Computed values

ILa2Si2 [Imma] by r2SCAN+rVV10 -> bare plasma frequency ω_pl 2.62 eV, RMS Fermi velocity 5.02 ×10⁵ m/s, ρ_0 × λ 39.3 ×10⁻¹⁶ Ω m², smallest principal plasma frequency 1.14 eV, largest principal value of ω_p 3.65 eV, electrical resistivity times electron mean free path (ρ·λ) for transport along the best axis 21.7 ×10⁻¹⁶ Ω m²
intermetallic Mg6IrPt5 [P2/m] by DFT (r2SCAN) -> bare plasma frequency ω_pl 5.91 eV, RMS Fermi velocity 9.37 ×10⁵ m/s, ρ_0 × λ 14.1 ×10⁻¹⁶ Ω m², smallest principal plasma frequency 5.45 eV, largest principal value of ω_p 6.45 eV, electrical resistivity times electron mean free path (ρ·λ) for transport along the best axis 10.4 ×10⁻¹⁶ Ω m²
HfRhSi2 [Cmcm] by DFT (r2SCAN) -> bare plasma frequency ω_pl 4.16 eV, RMS Fermi velocity 4.81 ×10⁵ m/s, ρ_0 × λ 14.6 ×10⁻¹⁶ Ω m², smallest principal plasma frequency 2.84 eV, largest principal value of ω_p 5.05 eV, electrical resistivity times electron mean free path (ρ·λ) for transport along the best axis 10.6 ×10⁻¹⁶ Ω m²
intermetallic ZrCu4ZnAl2 [R-3m] by DFT (r2SCAN) -> bare plasma frequency ω_pl 5.03 eV, RMS Fermi velocity 6.09 ×10⁵ m/s, ρ_0 × λ 12.8 ×10⁻¹⁶ Ω m², smallest principal plasma frequency 4.80 eV, largest principal value of ω_p 5.47 eV, electrical resistivity times electron mean free path (ρ·λ) for transport along the best axis 10.4 ×10⁻¹⁶ Ω m²
Ti8S3 (titanium sulfide) [C2/m] by DFT (r2SCAN) -> bare plasma frequency ω_pl 1.83 eV, RMS Fermi velocity 1.64 ×10⁵ m/s, ρ_0 × λ 25.7 ×10⁻¹⁶ Ω m², smallest principal plasma frequency 1.00 eV, largest principal value of ω_p 2.78 eV, electrical resistivity times electron mean free path (ρ·λ) for transport along the best axis 11.7 ×10⁻¹⁶ Ω m²
intermetallic SrYGa4 [I-4m2] by DFT (r2SCAN) -> bare plasma frequency ω_pl 4.06 eV, RMS Fermi velocity 5.33 ×10⁵ m/s, ρ_0 × λ 16.5 ×10⁻¹⁶ Ω m², smallest principal plasma frequency 3.52 eV, largest principal value of ω_p 4.31 eV, electrical resistivity times electron mean free path (ρ·λ) for transport along the best axis 14.4 ×10⁻¹⁶ Ω m²
ordered W0.5Mo0.5Si2 [C2/m] by DFT (r2SCAN) -> bare plasma frequency ω_pl 2.56 eV, RMS Fermi velocity 7.12 ×10⁵ m/s, ρ_0 × λ 53.9 ×10⁻¹⁶ Ω m², smallest principal plasma frequency 2.41 eV, largest principal value of ω_p 2.84 eV, electrical resistivity times electron mean free path (ρ·λ) for transport along the best axis 46.6 ×10⁻¹⁶ Ω m²
Sr2ScZn3Sn4 [P-4m2] by DFT (r2SCAN) -> bare plasma frequency ω_pl 4.39 eV, RMS Fermi velocity 7.32 ×10⁵ m/s, ρ_0 × λ 24.4 ×10⁻¹⁶ Ω m², smallest principal plasma frequency 1.32 eV, largest principal value of ω_p 5.29 eV, electrical resistivity times electron mean free path (ρ·λ) for transport along the best axis 17.7 ×10⁻¹⁶ Ω m²
RbNaHg4 [P6/mmm] by DFT (r2SCAN) -> bare plasma frequency ω_pl 4.36 eV, RMS Fermi velocity 7.50 ×10⁵ m/s, ρ_0 × λ 20.3 ×10⁻¹⁶ Ω m², smallest principal plasma frequency 3.75 eV, largest principal value of ω_p 4.63 eV, electrical resistivity times electron mean free path (ρ·λ) for transport along the best axis 18.2 ×10⁻¹⁶ Ω m²
PuMgRuRh [F-43m] by DFT (r2SCAN) -> bare plasma frequency ω_pl 3.90 eV, RMS Fermi velocity 2.69 ×10⁵ m/s, ρ_0 × λ 12.6 ×10⁻¹⁶ Ω m², degree of transport spin polarisation -52 %
Ni5Al [P-62m] by DFT (r2SCAN) -> bare plasma frequency ω_pl 5.03 eV, RMS Fermi velocity 3.29 ×10⁵ m/s, ρ_0 × λ 7.99 ×10⁻¹⁶ Ω m², smallest principal plasma frequency 4.96 eV, largest principal value of ω_p 5.06 eV, electrical resistivity times electron mean free path (ρ·λ) for transport along the best axis 6.73 ×10⁻¹⁶ Ω m²
intermetallic YScMgAl [F-43m] by DFT (r2SCAN) -> bare plasma frequency ω_pl 3.14 eV, RMS Fermi velocity 3.80 ×10⁵ m/s, ρ_0 × λ 19.6 ×10⁻¹⁶ Ω m²
VFeRh2 [P4/mmm] by DFT (r2SCAN) -> bare plasma frequency ω_pl 5.17 eV, RMS Fermi velocity 4.35 ×10⁵ m/s, ρ_0 × λ 8.84 ×10⁻¹⁶ Ω m², smallest principal plasma frequency 4.89 eV, largest principal value of ω_p 5.29 eV, electrical resistivity times electron mean free path (ρ·λ) for transport along the best axis 8.40 ×10⁻¹⁶ Ω m²
NbPo2 [R3m] by r2SCAN+rVV10 -> bare plasma frequency ω_pl 0.85 eV, RMS Fermi velocity 1.91 ×10⁵ m/s, ρ_0 × λ 144 ×10⁻¹⁶ Ω m², smallest principal plasma frequency 0.60 eV, largest principal value of ω_p 0.95 eV, electrical resistivity times electron mean free path (ρ·λ) for transport along the best axis 112 ×10⁻¹⁶ Ω m²
intermetallic Ba2Ca3Pt2 [C2/m] by DFT (r2SCAN) -> bare plasma frequency ω_pl 2.13 eV, RMS Fermi velocity 3.43 ×10⁵ m/s, ρ_0 × λ 39.2 ×10⁻¹⁶ Ω m², smallest principal plasma frequency 2.01 eV, largest principal value of ω_p 2.30 eV, electrical resistivity times electron mean free path (ρ·λ) for transport along the best axis 32.7 ×10⁻¹⁶ Ω m²
ScNi6Ge6 (scandium nickel germanide) [Immm] by DFT (r2SCAN) -> bare plasma frequency ω_pl 3.22 eV, RMS Fermi velocity 4.25 ×10⁵ m/s, ρ_0 × λ 21.9 ×10⁻¹⁶ Ω m², smallest principal plasma frequency 2.44 eV, largest principal value of ω_p 4.18 eV, electrical resistivity times electron mean free path (ρ·λ) for transport along the best axis 14.5 ×10⁻¹⁶ Ω m²
intermetallic Sr3ScSn6 [R-3c] by DFT (r2SCAN) -> bare plasma frequency ω_pl 2.12 eV, RMS Fermi velocity 3.04 ×10⁵ m/s, ρ_0 × λ 36.5 ×10⁻¹⁶ Ω m², smallest principal plasma frequency 1.84 eV, largest principal value of ω_p 2.25 eV, electrical resistivity times electron mean free path (ρ·λ) for transport along the best axis 33.7 ×10⁻¹⁶ Ω m²
Ca2Pt4AgSi3 (calcium platinum silver silicide) [P-4m2] by DFT (r2SCAN) -> bare plasma frequency ω_pl 4.71 eV, RMS Fermi velocity 5.62 ×10⁵ m/s, ρ_0 × λ 12.9 ×10⁻¹⁶ Ω m², smallest principal plasma frequency 3.87 eV, largest principal value of ω_p 5.09 eV, electrical resistivity times electron mean free path (ρ·λ) for transport along the best axis 10.7 ×10⁻¹⁶ Ω m²
ScWMn4 [F-43m] by DFT (r2SCAN) -> bare plasma frequency ω_pl 1.82 eV, RMS Fermi velocity 1.42 ×10⁵ m/s, ρ_0 × λ 22.6 ×10⁻¹⁶ Ω m²
intermetallic Ca6Au5In [Cmmm] by DFT (r2SCAN) -> bare plasma frequency ω_pl 4.81 eV, RMS Fermi velocity 5.82 ×10⁵ m/s, ρ_0 × λ 13.8 ×10⁻¹⁶ Ω m², smallest principal plasma frequency 4.25 eV, largest principal value of ω_p 5.53 eV, electrical resistivity times electron mean free path (ρ·λ) for transport along the best axis 11.3 ×10⁻¹⁶ Ω m²
ScMgAuAl [F-43m] by DFT (r2SCAN) -> bare plasma frequency ω_pl 5.58 eV, RMS Fermi velocity 8.60 ×10⁵ m/s, ρ_0 × λ 13.6 ×10⁻¹⁶ Ω m²
ErNiB4 (erbium nickel boride) [Pbam] by DFT (r2SCAN) -> bare plasma frequency ω_pl 3.26 eV, RMS Fermi velocity 3.72 ×10⁵ m/s, ρ_0 × λ 18.3 ×10⁻¹⁶ Ω m², smallest principal plasma frequency 2.25 eV, largest principal value of ω_p 4.20 eV, electrical resistivity times electron mean free path (ρ·λ) for transport along the best axis 11.4 ×10⁻¹⁶ Ω m²
intermetallic LuPb2 [I4/mmm] by DFT (r2SCAN) -> bare plasma frequency ω_pl 6.95 eV, RMS Fermi velocity 7.78 ×10⁵ m/s, ρ_0 × λ 8.27 ×10⁻¹⁶ Ω m², smallest principal plasma frequency 6.25 eV, largest principal value of ω_p 7.27 eV, electrical resistivity times electron mean free path (ρ·λ) for transport along the best axis 7.64 ×10⁻¹⁶ Ω m²
intermetallic BaSn4 [Cmcm] by DFT (r2SCAN) -> bare plasma frequency ω_pl 4.97 eV, RMS Fermi velocity 7.64 ×10⁵ m/s, ρ_0 × λ 16.5 ×10⁻¹⁶ Ω m², smallest principal plasma frequency 4.56 eV, largest principal value of ω_p 5.62 eV, electrical resistivity times electron mean free path (ρ·λ) for transport along the best axis 13.8 ×10⁻¹⁶ Ω m²